Calculated properties

| Crystal | Space group | System | Method | Remark | Result |
|---|---|---|---|---|---|
| monoclinic HfO<sub>2</sub> | P2<sub>1</sub>/c, no. 14 | lithium–aluminum defect pair (Li<sub>i</sub>–Al<sub>Hf</sub>), charge +1, spin 1/2, about C1 symmetry, nucleus: Hf with 7 O at 2.06 to 2.21 Å, 3.19 Å from the atom with the most spin | PBEsol on HSE06 geometries | - | spin-up minus spin-down electron count in the atom's Voronoi cell -0.004 electrons |
| ZrC | Fm-3m | dissolved Mo, rich limits set by the pure elements or spontaneous vacancies, ignoring other compounds | RPBE on r²SCAN geometries | the same calculation in r2SCAN missed its lab check; this route is in doubt | Zr-rich equilibrium activation enthalpy of diffusion via V_Zr, with its most stable site as the zero of energy 11.10 eV; equilibrium activation energy Q for diffusion via Zr vacancies in the C-rich limit, measured from its lowest-energy site 10.22 eV |
| interstitial O near the interface of SiO2 on the polar faces of 4H-SiC (model 3) | - | 0.7 Å into the amorphous SiO2 from interface 1, the Si face, (0001), of 4H-SiC against SiO2, bonded to 1 C + 1 Si at charge +2, bonded to 2 Si at charge -2 | hybrid DFT (HSE06) | one site in one model; a metastable level; this method missed its lab check | +1/0 trap level above the valence band edge of amorphous SiO<sub>2</sub> 2.83 eV; E<sub>C</sub> − E<sub>t</sub> (+1/0, a-SiO<sub>2</sub>) 4.64 eV |
| gaseous CoFCl(tmeda)⁻ | - | triplet, in loosely held pieces, anion of: chlorofluoro(tetramethylethylenediamine)cobalt | ωB97X-D3(BJ) | - | Co Hirshfeld charge -0.05 e; F Hirshfeld charge -0.40 e; Cl Hirshfeld charge -0.43 e; Hirshfeld spin population ρ<sub>spin</sub>(Co) 1.93; Hirshfeld spin population ρ<sub>spin</sub>(F) 0.04; Hirshfeld spin population ρ<sub>spin</sub>(Cl) 0.04 |
| bare Ti(0001) | - | surface Ti atom (bonded to H and 9 Ti; level with the adsorbate-free surface's top heavy atom; one of 2 alike) beside reacted EtSH (split into C2H5S (on Ti) and H (on Ti)), coverage 0.84 per nm² | RPBE ΔSCF on r²SCAN+rVV10 geometries | its lab check passed, but had no case like this; other products may be lower | Ti 2p3/2 binding energy (referenced to the Fermi level, calibrated to one measured line) 453.66 eV; Ti 2p3/2 core-level shift with respect to the substrate line -0.07 eV |
| interstitial hydrogen in amorphous indium silicon oxide (In:Si = 5:1) | - | - | HSE06 (relaxed in HSE06) | a learned potential made the glass; not checked against measurements; the RPA puts such levels lower in energy; some of its traps are shallow in r2SCAN, and may ionise in a larger cell | standard deviation across samples of the thermodynamic (+1/-1) transition level, each charge state at its most stable site 0.10 eV |
| reaction MoCp(CO)2(NO)* → Mo(cyclo[CCHCHCHCH])(CO)2(NO)* + H* on Mo(110) precovered with 11.4 O per nm² | - | 1.75 nm² cell | rev-vdW-DF2 | this method missed its lab check on clean surfaces' barriers; the layer rearranges into a higher form than its reference, and a lower one may exist; the layer has a lower arrangement that the search missed | E<sub>a</sub> from the adsorbed reactant 1.37 eV |
| InGaZnO<sub>4</sub> | - | O recoil, layered, Ga/Zn-ordered structure, axes b < a < c, bonded to 1 Ga and 3 In, 182-atom cell at 0 K, kicked about 3° off [010], 43° from pointing at a bonded neighbour, on a line that passes 0.2 Å from the O atom 3.3 Å ahead, one trajectory after a recoil of 15.7 eV | RPBE on r²SCAN geometries | not checked against measurements; may be off, as a trajectory didn't conserve energy well; may depend on the k-points and the cell's size | maximum potential energy along the trajectory relative to the perfect crystal 11.70 eV |